DFT results

C substituting for Si at the coincidence interface of tetragonal MoSi2(110) with O-terminated α-quartz SiO2(0001), most stable site, one solute atom per 1.59 nm², matched at 9:7 surface cells, rotated by 19°, SiO2 strained by 4.4% and 4%; r²SCAN (remark: an idealized interface, with no sites tried inside the SiO2; the partner has distorted); shortest C-Mo distance from the solute: 1.91 Å; Bader charge of the C solute: -1.19 e; Voronoi volume of the C solute: 16.0 Å³